DFT results

At the r²SCAN level, the (110) surface of Pt3Ge [C2/m] (ending in Pt over Pt2Ge) shows a surface energy of 1.35 J/m².
According to r²SCAN, the (10-10) surface of LaYPt2Ga2 [P-3m1] (ending in PtGa over PtGa) has a work function of 4.32 eV.
At the r2SCAN with HSE06 band edges level, a vacancy on the Mg sublattice (V(Mg)) in monoclinic magnesium tantalum iridium antimonide (MgTa2Ir3Sb3) [Cc] shows a transition level above valence band (0/-1) of 0.05 eV, a transition level below conduction band (0/-1) of 1.47 eV, a transition level above valence band (-1/-2) of 0.23 eV and a transition level below conduction band (-1/-2) of 1.30 eV.
According to r2SCAN+rVV10 with HSE06 band edges, a vacancy on the Sr sublattice (V(Sr)) in tetragonal strontium calcium bismuth nitride (SrCa2BiN) [P4/mmm] (at the chemical potential limit most favorable to the defect) (remark: further charges may be stable) has a formation energy with Fermi level at valence band top (charge 0) of 2.98 eV, a formation energy with Fermi level at valence band top (charge -1) of 2.99 eV and a formation energy with Fermi level at valence band top (charge -2) of 3.01 eV.
At the r²SCAN level, interstitial H next to interstitial H in zinc-blende ZnS [F-43m] shows a binding energy (positive if they attract) (H_i(+1) + H_i(+1) → H_i–H_i(+2)) of -0.43 eV and a binding energy (positive if they attract) (H_i(-1) + H_i(+1) → H_i–H_i(0)) of 2.57 eV.
According to r2SCAN+rVV10, a disordered solid solution of CdGe0.25Si0.75As2 [I-42d] has a volume of 24.0 Å³ per atom.
At the r2SCAN+rVV10 level, the (0001) face of rhombohedral bismuth [R-3m] (outermost layer Bi, subsurface Bi) shows an outer atoms move out from slab middle (Bi) of 0.07 Å.
According to r2SCAN+rVV10 with HSE06 band edges, P on Si's site in Ag2CdSiTeSe3 [Cm] (in the growth that favours it most) (remark: further charges may be stable) has a formation energy with Fermi level in mid gap of 0.82 eV.
At the HSE level, a substitutional As impurity paired with a substitutional P impurity (As(Si)–P(Si)) in diamond cubic silicon shows a binding energy (positive if they attract) (Fermi level at the valence band's top) of -0.80 eV, a binding energy (positive if they attract) (Fermi level at mid-gap) of -0.71 eV, a binding energy (positive if they attract) (Fermi level at the conduction band's bottom) of 0.28 eV and a binding energy (positive if they attract) (between neutral defects) of 0.28 eV.
At the r²SCAN level, the (20-1) face of monoclinic copper indium gallium selenide (Cu3In2GaSe6) [C2] (outermost layer Se, subsurface Cu3In3Se4, from the bulk band edges) shows an electron affinity of 4.82 eV.
At the r2SCAN+rVV10 level, rhombohedral HgSbAs [R3m] shows an energy of formation of 0.07 eV per atom.
At the HSE level, Cl migration by the interstitial mechanism in LaAlO3 [R-3c] (rhombohedral, charge +1) shows a migration barrier (in all three dimensions) of 2.02 eV.
At the r2SCAN+U+rVV10 level, the (0001) surface of molysite (FeCl3) [R-3] (ending in 3 Cl over 2 Fe) shows a moment within spheres of topmost atoms (Fe) of 4.06 μB.
At the r²SCAN level, the (101) face of orthorhombic lithium calcium indium germanide (LiCa2InGe2) [Pnma] (outermost layer Li, subsurface LiGe) shows an outer atoms move out from slab middle (Li) of -0.08 Å.
According to r²SCAN, Bi6ZnO7(PO4)2 [C2] has an energy of formation of -1.74 eV per atom.
According to HSE, a substitutional N impurity at the S site paired with a substitutional Se impurity at the S site (N(S)–Se(S)) in molybdenite (molybdenum disulphide) [P63/mmc] has a net spin moment (charge 0) of 1 μB.